Simulation summary

Formula  Space group  System  Method  Remark  Result
wurtzite BeO  P63mc  Mg on Be's site, charge -2  DFT (r2SCAN)  -  off-center displacement of Mg 0.16 Å
the gas-phase reaction Ru3(CO)12 → Ru3(CO)11 + CO  -  -  a collision-limit estimate on PBE0-D3(BJ) with Lindemann falloff  not checked against measurements  upper bound on the rate constant as log10(k/s⁻¹), 300 °C, 100 Pa N<sub>2</sub> 3.7
non-crystalline SiO<sub>2</sub> with 4.1 surface OH groups per square nanometer  -  reaction [C4H7O2]* + Ru(EtCp)2 → EtCp* + [C4H7O2]Ru(EtCp) (Ru(EtCp)2 = bis(ethylcyclopentadienyl)ruthenium) at a full inhibitor layer of butanoic acid (bound by nPrCOOH + OH* → C4H7O2* + H2O; 3.4 per nm²), 1.45 nm² surface unit cell, gas-phase pressure of 10 Pa  transition-state theory on optB88-vdW//r²SCAN+rVV10  not checked against measurements; a higher saddle may lie on the way; from a constrained structure, not a true saddle; one patch of a glass that a learned potential made; the slab has a lower form; with estimated vibrations  log10 of the rate constant from the adsorbed state in s⁻¹ at 250 °C -26.7
monoclinic hafnium oxide  -  N substituting for O (N<sub>O</sub>), O sublattice position coordinated by 3 Hf atoms, mean separation 2.08 Å, total spin magnetization 0 μB (charge state +3), 1 μB (charge state +2), metastable state of the +2 defect  hybrid DFT (HSE06)  one charge is never the lowest (negative U); a lower electronic state was found; the carrier changes its orbital on the way; one vibration describes it poorly; the host also self-traps holes; such barriers missed their lab check, and real ones can be far lower  classical barrier to hole trapping by the defect in charge state +2, from configuration-coordinate curves 0.10 eV
wurtzite GaN with Mg on 25% of the cation sites and Sn on 25% of the cation sites  -  stress-free, one quasi-random Ga24Mg12Sn12N48 cell, single domain  DFT-PBEsol  not checked against measurements; the gap is narrow, which makes responses unsure  C<sub>11</sub> 260 GPa; C<sub>12</sub> 108 GPa; C<sub>13</sub> 87 GPa; C<sub>33</sub> 267 GPa; C<sub>44</sub> 69 GPa
the gas-phase dissociative ionization e⁻ + Ti(O)H → TiO⁺ + H + 2 e⁻  -  -  B2GP-PLYP-D3(BJ)//ωB97X-D3(BJ)  not checked against measurements  thermochemical onset at 0 K 9.23 eV
diffusion of the Ni self-interstitial along the coincidence interface of NiAl(110) with Ru(0001)  -  8:15 lattice match, 30° rotation, strains of -0.2% and -2.2% in Ru  DFT (r2SCAN)  this method missed its lab check; an idealized interface; a path might leave an antisite behind  E<sub>m</sub> along [001] 1.13 eV
otherwise clean GaAs(111)A-2×2  -  reaction C2H5* → H* + C2H4(g) (β-hydride elimination; the group's β H atom goes to a surface Ga atom that is two bonds from its site) at two bonded surface atoms (Ga-C2H5 and bare As), 1.66 nm² simulation cell  HSE06-D3(BJ)//r²SCAN+rVV10  not checked against measurements  reaction energy with products at infinite separation 1.62 eV; reaction energy with products still adsorbed 1.13 eV; desorption energy of the gas-phase product 0.50 eV
fourth transition state in the aqueous cleavage of the Si-C bond of Si(OH)3-CH2SiH3 (a cluster model of SiC or SiCO) by H3PO4  -  3 further explicit waters, etchant at 1 mol/L, dissociative path; at this point: Si-O forms  B3LYP-D4/C-PCM  -  Si-C bond distance (bond to the leaving group) 3.772 Å; abs(ν<sub>imag</sub>) 103 cm⁻¹; Si···O distance for the bond being formed 2.455 Å; ∠(incoming group···central atom–leaving group) 55 deg
bare W(110) surface  -  F atom (bonded to W of the surface) of reacted hexafluorobutadiene (split into 3 × F (on W) and C4F3 (on W)), adsorbed at an areal density of 0.88/nm²  PBEsol ΔSCF on r²SCAN+rVV10 geometries  its lab check passed, but had no case like this; other products may be lower  binding energy E<sub>b</sub> of the fluorine 1s level with respect to the Fermi energy after calibration to one experimental line 683.84 eV
a-InGaZnO<sub>4</sub> at a low density of 5.53 g/cm³  -  O atom (bonded to 1 In, 1 Ga and 1 Zn; 3.45 Å from the defect) at interstitial H (charge -1; as a hydroxyl; nearest metals In at 2.5 Å, Ga at 2.5 Å, Ga at 2.6 Å, Zn at 2.6 Å and In at 3.1 Å)  DFT (r2SCAN)  not checked against measurements; a learned potential made the glass; metals trap two of the electrons, and in HSE06 such forms are almost never as stable as charge +1; includes a lasting rearrangement of the glass; without the cell's charged background, about 0.2 eV higher per unit of positive charge; with the core hole its sign may differ  initial-state O 1s binding energy relative to the average for oxygen in the defect-free film -0.38 eV; initial-state oxygen 1s core-electron binding energy minus that of the same atom without the defect 0.01 eV
HfO<sub>2</sub> (polar orthorhombic Pca2₁) doped with Er on 12.5% of the cation sublattice and charge-balanced by vacancies on 3.12% of O sites  -  stress-free, single Hf<sub>28</sub>Er<sub>4</sub>O<sub>62</sub> special quasirandom structure, collective polarization reversal through the Pbcm intermediate with oxygen crossing the cation planes  DFT-PBEsol  not checked against measurements  ferroelectric switching energy barrier 177.0 meV per formula unit; reaction energy of polarization switching, E<sub>final</sub> − E<sub>initial</sub>, without dopant rearrangement 19.3 meV per formula unit; spontaneous polarisation along c, taken as half the switched charge 69.7 μC/cm2
zinc-blende gallium phosphide  -  migration of the Si interstitial, path: the lowest for long-range travel, charge +2  DFT (r2SCAN)  a rival form or path lies close; not checked against measurements  minimum eigenvalue of ΔP<sub>ij</sub> = P<sub>ij</sub>(saddle) − ⟨P<sub>ij</sub>(ground state)⟩, averaged over orientations, P being the elastic dipole tensor (positive for expansion) -10.4 eV; middle principal value of the elastic dipole difference between the transition state and the orientational average of the ground state, positive for expansion -4.1 eV; max. principal value of the migration dipole tensor, transition state minus orientational average of the ground state (> 0 for expansion) 13.1 eV
amorphous In-Ga-Zn-O (In:Ga:Zn = 3:1:2)  -  O atom (bonded to 4 In; 2.60 Å from the defect) at an O vacancy holding one H (charge -1; as H on metal; the missing O was bonded to 4 In; nearest metals In at 1.9 Å, In at 2.0 Å, In at 2.3 Å, In at 2.3 Å and Ga at 3.5 Å)  DFT (r2SCAN)  not checked against measurements; a learned potential made the glass; metals trap two of the electrons, and in HSE06 such forms are almost never as stable as charge +1; without the cell's charged background, about 0.2 eV higher per unit of positive charge; with the core hole its sign may differ  initial-state O 1s binding energy relative to the average for oxygen in the defect-free film 0.43 eV; initial-state oxygen 1s core-electron binding energy minus that of the same atom without the defect -0.14 eV
gaseous Sn(tBu)(NMe2)⁺  -  doublet, cation of: (tert-butyl)(dimethylamido)tin  ωB97X-D3(BJ)  -  Hirshfeld charge of the tin atom 0.59 e; Hirshfeld charge q(tBu) 0.37 e; dimethylamido ligand charge (Hirshfeld) 0.04 e; Hirshfeld atomic spin population of tin 0.34; Hirshfeld spin population on the tert-butyl ligand 0.65; NMe2 Hirshfeld spin population 0.01
an isolated pair of neutral Y and W atoms  -  lowest electronic state found, relative to the separate atoms  scalar-relativistic ωB97M-V  not checked against measurements  E<sub>int</sub> at R = 0.8 Å 594.5 eV; E<sub>int</sub> at R = 0.9 Å 362.4 eV; E<sub>int</sub> at R = 1 Å 223.4 eV
YCBr  C2/m  r2SCAN structure, axes b < a < c  r²SCAN+SOC + Boltzmann transport with a constant mean free path  the same calculation in r2SCAN missed its lab check; without dispersion, so weakly bound layers or chains may lie too far apart; so anisotropic that a polycrystal's value can lie far from the mean; numerically unsure, as it hardly conducts in one direction  apparent charge-carrier density from the modulus of the mean Hall constant at 295 K 1.25 ×10²² cm⁻³
uncovered MgO(100) surface  -  reaction HfCl4 → HfCl3* + Cl* (dissociative adsorption), 1.41 nm² simulation cell  ωB97M-V//r²SCAN+rVV10  not checked against measurements  reactant adsorption energy (negative if bound) -2.57 eV
α-arsenic telluride  C2/m, No. 12  interstitial Ru atom (Ru<sub>i</sub>)  r²SCAN+rVV10 with HSE06 band edges  a lower state may be missing; a further charge may be stable; this method missed its lab check  maximum stable charge state, q<sub>max</sub> 2 e; lowest stable charge state 0.00 e
rutile polymorph of TiO<sub>2</sub>  -  (100) film at +2% biaxial strain, space group Pnn2, the ideal rutile cell's axes  DFT-PBEsol  the same calculation in r2SCAN+rVV10 missed its lab check; functionals disagree on how polar it is; the cell is polar, so this may be a frozen ferroelectric's response; r2SCAN+rVV10 missed a lab check of how strain shifts anatase's soft mode; undoped rutile TiO2 comes out much too soft  a-axis soft-mode frequency 142 cm⁻¹; frequency of the soft mode polarized along b 119 cm⁻¹; soft TO mode frequency for E ∥ c 168 cm⁻¹; relative contribution of the soft mode to the lattice dielectric constant along a 0.97; fraction of the b-axis ionic permittivity due to the soft mode 0.98; proportion of the ionic dielectric response along c arising from the soft phonon 0.96
process CH<sub>3</sub>C(O)OOH + Si(OH)<sub>3</sub>(SiH<sub>2</sub>OH) → CH<sub>3</sub>COOH + Si(OH)<sub>3</sub>(OSiH<sub>2</sub>OH) in the aqueous phase  -  purely implicit solvation in pure water, undissociated molecules at 1 M  ωB97M-V/SMD//B3LYP-D4  checked against only a few measurements  reaction free energy at 25 °C -585.9 kJ/mol; electronic reaction energy ΔE -595.3 kJ/mol
3C-SiC  F-43m  Al on Si's site, in its lowest form at each charge  hybrid DFT (HSE06)  not checked against measurements  defect relaxation volume for q = 0 3.7 Å^3; slope of the defect formation energy versus biaxial strain in the (001) plane (tensile positive) for charge state 0 -72 meV/%; lowest slope of formation energy vs. tensile strain among defect orientations, uniaxial stress along [110], charge 0 -60 meV/%; rate of change of the formation energy with uniaxial-stress tensile strain along [110], q = 0, highest value over orientations -16 meV/%
antipolar orthorhombic (Pbca) HfO2 with Al on 6.25% of the cation sites and compensating vacancies on 1.56% of the O sites  -  clamped to the polar phase's (001) plane at +3% biaxial strain, in its own lowest orientation, one quasi-random Hf30Al2O63 cell  DFT-PBEsol  not checked against measurements  total energy referenced to the monoclinic film 116.0 meV per formula unit
substitutional Ta at the Pt site 4.0 Å below the Si-terminated PtSi(011) surface  -  shortest axis b, longest axis c  r²SCAN+rVV10 on rescaled rev-vdW-DF2 geometries  the same calculation in rev-vdW-DF2 missed its lab check on pure metals  E<sub>f</sub>(Ta_Pt) with respect to solid Ta and Pt 1.18 eV